DFT results

r2SCAN predicts that LiSc2HfO2N2 (Pmmm) has a photon-energy span of the optically clear window above the lowest-lying plasmon mode of 0.61 eV, a bandwidth of hyperbolic dispersion of 0.15 eV, a chroma in the L*a*b* color space of 33, a L* of 48, a colour coordinate a* of 28 and a CIELAB b* of 18. r²SCAN+rVV10 gives Nd3S4 (I-43d) (remark: 4f moments left out) a magnetization M of 0.00 μ_B/atom. r2SCAN gives the lutetium tungsten carbide LuWC2 (R-3m, No. 166) a cell volume per atom of 11.8 Å³/atom. HSE06 gives the magnesium zinc vanadium oxide Mg2Zn7V6O24 (I-4, No. 82) a calculated smallest direct band-gap energy Eg,dir of 4.55 eV, a density of 4.41 g/cm^3 and an energy above the convex hull of competing phases of 43 meV atom⁻¹. r2SCAN predicts that CaGa2Si2As2 (R-3m) has an optical dielectric constant calculated with r2SCAN of 11.71. r²SCAN+rVV10 gives PdRb16Ge7Cl46 (I4/mmm, No. 139) a K0 of 18 GPa. r2SCAN gives Sc4Mo3 intermetallic (R-3, No. 148) an elastic shear modulus of 32 GPa and an E-modulus of 87 GPa. Boltzmann equation in PET-MAD, on a structure that the potential relaxed and DFT didn't predicts that the zinc arsenide ZnAs2 (P41212, No. 92) (temperature: 300) has a relative coherence contribution to the lattice thermal conductivity at 300 K (BTE, machine-learned potential) of 1.75 %, a relative contribution of four-phonon processes to the scattering of heat-carrying modes at 300 K, from the Boltzmann transport equation with a machine-learned potential of 6.4 %, a thermal-conductivity-weighted median phonon mean free path at 300 K from the BTE with a machine-learning interatomic potential of 221.3 nm, an a-axis lattice thermal conductivity at 300 K (BTE, machine-learned potential) of 11.18 W/m·K, a bb component of the lattice thermal conductivity tensor at 300 K (BTE with MLIP force constants) of 11.18 W/m·K and a κL,c(300 K) from MLIP + phonon BTE of 8.53 W/m·K. the Bethe-Salpeter equation for an X-ray absorption spectrum (on r²SCAN's bands) gives Cs2HfO2F4 (C2, No. 5) a BSE-calculated cross-section σ at the first peak of the oxygen K-edge NEXAFS spectrum of 5.80 Mb. In the lab, HgTe (F-43m) shows a density of 8120 kg/m³ (cubic) and a cohesive energy of 1.65 eV per atom. r²SCAN+rVV10 predicts that HgTe (F-43m) has a density of 7.83 g/cm^3, an E_coh of 1.76 eV/atom and a total DOS at the Fermi energy of 0.005 per eV per atom. r²SCAN, for the best-conducting or the mean polarisation predicts that ZnGa (I41md) (remark: above a zero of ε1 at 1.06 eV that is too damped to count) has a lowest plasmon energy (best-conducting or mean polarization) of 13.62 eV. r²SCANh gives Ta4TlLi4Cs7O16 (Pm, No. 6) a cell volume per atom of 20.2 Å³/atom. r2SCAN predicts that Ni3Be2Si2 (R-3m) has a bulk resistivity at room temperature of 7.3 μΩ·cm. r²SCAN+rVV10, from the elastic constants gives BeSiS3 (C2221, No. 20) a longitudinal sound velocity vl (polycrystalline average) of 6.93 km/s, a vt (polycrystal) of 4.19 km/s and an elastic Debye temperature of 519 K. r²SCAN+U gives orthorhombic CrBiO3 a formation energy of -1.85 eV/atom. a fit to the RPA's screening (on r²SCAN's bands) predicts that tetragonal AgI (P4/nmm) has an inverse screening length of 1.24 Å⁻¹. Experiment gives MgTe (phase not stated) a cohesive energy of 2.86 eV per atom (heats of formation). Experiment gives MgTe (wurtzite, P63mc) a density of 3.85 g/cm³. r²SCAN+rVV10 predicts that MgTe (R-3m) has a density of 4.85 g/cm^3, an energy above the convex hull of competing phases of 25 meV atom⁻¹ and an E_coh of 3.16 eV/atom. r²SCAN+rVV10 predicts that Tl5SrTiVS8 (P21) has a maximum M2 (longitudinal acoustic mode) of 476.91 10⁻¹⁵ s³/kg, a maximum Brillouin figure of merit n⁷p²/(ρv) of 5440 10⁻⁹ m² s/kg, a pressure coefficient of the mean refractive index of 103.02 10⁻³ per GPa and a stress-optical constant C_max of 53.11 per TPa. r²SCAN+rVV10 gives a (0001) slab of cesium gold bromide Cs2Au6Br (P-3, No. 147) a WF of 4.20 eV. r²SCAN, harmonic predicts that Tb3Ge2ReO12 (C2/c, No. 15) (element: Ge) has a r2SCAN-calculated lowest optical vibrational frequency at Γ (minus sign for imaginary modes) of 83 cm⁻¹, a highest zone-centre mode frequency from r²SCAN, neglecting LO–TO splitting of 905 cm⁻¹, an ω_min at cell-doubling q-points (r2SCAN, negative if imaginary) of 52 cm⁻¹, a phonon ω_min (r2SCAN, negative if imaginary, else 0) of 0 cm⁻¹, a r²SCAN maximum phonon frequency ω_max of 909 cm⁻¹ and a centre of gravity of the r²SCAN vibrational density of states of 382 cm⁻¹. r2SCAN predicts that NaBiCl4 (P21/c) has a pressure coefficient of the mean refractive index of 29.35 10⁻³ per GPa, a stress-optical constant C_max of 55.74 per TPa, a maximum M2 (longitudinal acoustic mode) of 41.90 10⁻¹⁵ s³/kg and a maximum Brillouin figure of merit n⁷p²/(ρv) of 425.8 10⁻⁹ m² s/kg. HSE06 predicts that B3O3N (R32, No. 155) has a calculated smallest direct band-gap energy Eg,dir of 6.12 eV, a density of 1.02 g/cm^3 and an energy above the convex hull of competing phases of 28 meV atom⁻¹. r2SCAN predicts that a (101) slab of Be2Si9S20 (I-42m, No. 121) has a surface energy σ of 0.08 J/m². HSE06 predicts that ZrTiRu3RhAlSi (R3m) (temperature: 300) has a HSE06 lattice thermal conductivity κ_lat in the c direction at 300 K from the phonon Boltzmann equation of 18.77 W/m·K. PBEsol predicts that Cu3Au-type Cu3Pd has a magnetization M of 0.00 μ_B/atom. Boltzmann equation in r²SCAN+U gives triclinic VFeO4 (P-1, No. 2) a coherence fraction κC/κL at 300 K (r2SCAN+U, BTE) of 16.88 % and an average frequency-normalised phonon broadening at 300 K from r2SCAN+U Boltzmann transport calculations of 2.52 %. revTPSS predicts that the rhenium hydride Re3H (R-3c, No. 167) has a magnetization M of 0.00 μ_B/atom. r2SCAN predicts that CeHf7O16 (P1) has a density of 9.92 g/cm^3, an energy above the convex hull of competing phases of 44 meV atom⁻¹ and an E_coh of 7.66 eV/atom. r²SCAN+rVV10 gives HgTl2SiSe4 (I-42m, No. 121) a K0 of 33 GPa. r2SCAN predicts that Cd2ZnO3 (Imm2) has a density of 6.40 g/cm^3, an energy above the convex hull of competing phases of 77 meV atom⁻¹ and an E_coh of 3.33 eV/atom. r2SCAN predicts that Ti8O5N3F8 (Pm, No. 6) has a cell volume per atom of 11.5 Å³/atom. DD-RSH-CAM with spin-orbit coupling gives TaOBr3 (C2/m) an offset of the lowest direct gap above the band gap calculated with DD-RSH-CAM of 0.02 eV.